First-principles data

hybrid DFT (HSE06) gives the point defect Mo(Ga) in ordered Ga0.875Al0.125As [F-43m] (ordered compound, not a random alloy, Wyckoff site 4a, 4 × As at d_avg = 2.46 Å) a nearest-neighbor Mo-As distance (charge state +1) of 2.46 Å, a Mo off-site displacement, q = +1 of 0.07 Å, a nearest-neighbor Mo-As distance (charge state 0) of 2.48 Å, a Mo off-site displacement, q = 0 of 0.06 Å, a nearest-neighbor Mo-As distance (charge state -1) of 2.42 Å and a Mo off-site displacement, q = -1 of 0.02 Å.